DFT results

formula  symmetry  system  functional  remark  surface energy [J/m²]
tetragonal FePtNi2  I-4m2, no. 119  (100) surface plane, film 5.4 angstroms in thickness  r2SCAN  -  2.44
monoclinic TiTa2Nb2  C2/m, no. 12  (100) surface plane, film 13.4 angstroms in thickness  LDA  doubtful: it includes the strain energy of another functional's geometry  3.09
RuNi3Al4  P4/mmm  (110) surface, 8.3 Å film  N12  doubtful: it includes the strain energy of another functional's geometry  2.05
cubic CaZrF6  -  (001) surface plane, film 4.3 angstroms in thickness  LDA  -  0.49
trigonal PtAgBi2  P-3m1, no. 164  (10-10) surface plane, film 7.7 angstroms in thickness  PET-OMat-S (machine-learned potential)  -  0.46
orthorhombic BaPtNiAl5  Imm2, no. 44  (010) surface plane, film 14.4 angstroms in thickness  SevenNet-0 (machine-learned potential)  -  0.78
monoclinic ordered In0.2Al0.8As0.6Sb0.4  C2, no. 5  (100) surface plane, film 9.4 angstroms in thickness  HSE06  -  1.15
tetragonal SrRh2Sn2  P4/nmm, no. 129  (100) surface plane, film 6.8 angstroms in thickness  HSE06  doubtful: it includes the strain energy of another functional's geometry  1.01
monoclinic Y2PdGa2  C2/m, no. 12  (010) surface plane, film 4.3 angstroms in thickness  PET-OMat-S (machine-learned potential)  -  1.20
La2NiAu2  C2/m  (010) surface, 8.0 Å film  AM05  doubtful: it includes the strain energy of another functional's geometry  1.33
monoclinic CuGaOS  P21/c, no. 14  (001) surface plane, film 8.8 angstroms in thickness  HSE06  -  0.62
monoclinic IrCo2  C2/m, no. 12  (001) surface plane, film 11.6 angstroms in thickness  GAM  doubtful  2.35
monoclinic SrS2  C2/c, no. 15  (010) surface plane, film 4.5 angstroms in thickness  r²SCAN+rVV10  -  0.78
Hf2CSe  P63/mmc  (11-20) surface, 6.8 Å film  HSEsol  doubtful: it includes the strain energy of another functional's geometry  2.48
tetragonal Rh5Al  P4/mmm, no. 123  (110) surface plane, film 7.7 angstroms in thickness  HSE06  doubtful: it includes the strain energy of another functional's geometry  2.44
rhombohedral Sr2AuN  R3m, no. 160  (11-20) surface plane, film 3.8 angstroms in thickness  r2SCAN  -  0.55